Calculated properties

When thortveitite-type Mg2As2O7 is calculated with HSE03, the theoretical minimum direct band gap is 4.777 eV.